First-principles data

Q: What does PBE0-D3(BJ)//ωB97X-D3(BJ) give for the gas-phase dissociative ionization e⁻ + Sn(dmamp) → Sn + dmamp⁺ (rearranged) + 2 e⁻ (dmamp: 1-dimethylamino-2-methyl-2-propoxo) (remark: not checked against measurements; an atom's spin-orbit lowering may be too small)?
A: The thermochemical threshold energy at 0 K is 8.43 eV.

Q: What does ωB97M-V//ωB97X-D3(BJ) give for the gas-phase reaction TiCl4 + C6H5OH → Ti(OC6H5)Cl3 + HCl (second reactant: a molecular model of a phenolic hydroxyl; surface modeled: an oxidised carbon mask, or a resist) (remark: not checked against measurements)?
A: The reaction enthalpy at 298 K is -11.7 kJ/mol, the Gibbs energy of reaction at 100 °C and 1 bar is -12.5 kJ/mol, the Gibbs energy of reaction at 200 °C and 1 bar is -11.7 kJ/mol, the Gibbs energy of reaction at 300 °C and 1 bar is -10.8 kJ/mol and the Gibbs energy of reaction at 400 °C and 1 bar is -9.9 kJ/mol.

Q: What does rev-vdW-DF2//r²SCAN+rVV10 give for the etch step *HfCl2 + HCl(g) → *HfCl2-Cl + H (on 1 O) (HCl splitting its H-Cl bond; once the site has reacted with 2 HCl) on bare monoclinic HfO2(001) (1.06 nm² cell) (remark: not checked against measurements; the surface is metastable, as it has a lower form)?
A: The reaction energy (from the separated reactants to the product) is -0.86 eV.

Q: What does optB88-vdW//rev-vdW-DF2 give for CHCHO(a) → HCO(a) + CH(a) on the rhodium (111) surface (remark: not checked against measurements)?
A: The reaction energy (each species adsorbed separately) is -0.27 eV.

Task: estimate the r²SCAN+rVV10 result for SiH3 adsorbed on α-quartz SiO2(0001) with 9.7 geminal silanols per nm² (coverage 0.70 per nm², intact) (remark: this method missed its lab check).
Answer: adsorption energy (negative if bound) -0.20 eV

Task: estimate the HSE06 result for a Hg_Ga center in InGaZnO₄ in P2/m (Ga and Zn ordered in rows, charge 0, spin 1/2, about Cs symmetry, nucleus: O with 1 Ga at 1.85 Å, 2 Zn at 1.95 to 2.18 Å and 1 Hg at 2.21 Å, 2.88 Å from the atom with the most spin, mean of 2 alike).
Answer: isotropic ¹⁷O hyperfine coupling a -17.3 MHz, axial ¹⁷O hyperfine coupling b (A∥ = a + 2b) -17.6 MHz, quadrupole coupling eQVzz/h of ¹⁷O 4.15 MHz, field-gradient asymmetry η 0.51, net spin on the atom (in its Voronoi cell) 0.099 electrons and net s spin on the atom (in its PAW sphere) 0.003 electrons

Task: estimate the r2SCAN result for a Zn atom (bonded to 4 O; 3.54 Å from the defect) at an O vacancy (charge +2; the missing O was bonded to 2 In, 1 Ga and 1 Zn; nearest metals In at 2.3 Å, In at 2.3 Å, Zn at 2.5 Å, Ga at 2.9 Å and In at 3.3 Å) in amorphous In-Ga-Zn oxide (In:Ga:Zn = 5:1:3) (remark: such values missed their lab check; a learned potential made the glass; the structure isn't a minimum in HSE06; includes a lasting rearrangement of the glass).
Answer: quadrupole coupling C_Q of ⁶⁷Zn 26.4 MHz and field-gradient asymmetry η 0.43

Task: estimate the r²SCAN molecular dynamics result for one impact of a neutral 6.8 eV Xe atom on clean Pt(111) (incident angle 30° (0° = normal), undeflected path 1.38 Å from one Pt and 1.12 Å from a second, both in the top layer, sample at 0 K, depths referenced to the topmost host atom, negative outward) (remark: one trajectory, not a mean).
Answer: distance from the projectile to its nearest atom (at 123.2 fs) 2.56 Å, distance from the projectile to its nearest atom (at 153.2 fs) 2.55 Å, distance from the projectile to its nearest atom (at 212.2 fs) 3.21 Å, distance from the projectile to its nearest atom (at 241.1 fs) 3.64 Å, distance from the projectile to its nearest atom (at 270.2 fs) 4.11 Å and distance from the projectile to its nearest atom (at 328.8 fs) 4.73 Å